First-principles data

[r2SCAN+U+rVV10] HgMnI3 [P-1]: hole mass 11° off the c-axis = 1.3 m0, hole effective mass at 9° from the normal to the bc plane = 4.3 m0, effective hole mass along a direction 11 degrees from the crystallographic b axis = 6.1 m0
[r2SCAN+rVV10] C11H13NO [P21]: hole effective mass along b = 3.8 m0, hole mass 5° off the a-axis = 15 m0
[r2SCAN+rVV10] Sr2PaScSb4 [P2/m]: hole effective mass along [101] = 0.45 m0, hole effective mass along b = 0.64 m0, hole mass 2° off [10−1] = 2.2 m0
[r2SCAN+rVV10] Ag6TaVSe8 [P-4m2]: valence-band hole effective mass within the ab plane = 0.76 m0, c-axis hole mass mh,c = 0.68 m0
[DFT (r2SCAN)] KNa2LiRh2O6 [C2/m]: hole mass 7° off the a-axis = 2.0 m0, hole effective mass along b = 2.7 m0, hole effective mass at 7° from the normal to the ab plane = 5.7 m0
[DFT (r2SCAN)] Li8NpO6 [R-3]: valence-band hole effective mass within the ab plane = 34 m0, c-axis hole mass mh,c = 48 m0
[DFT (r2SCAN)] La3PuO8 [Cmcm]: c-axis hole mass mh,c = 2.8 m0, hole effective mass along b = 4.9 m0, effective hole mass parallel to a = 6.2 m0
[DFT (r2SCAN)] K2CN4O5 [P21/c]: hole mass 22° off [101] = 21 m0